According to PET-OMat-S (machine-learned potential), orthorhombic CsBaBr3 (Pnma) has a bulk modulus of 13 GPa.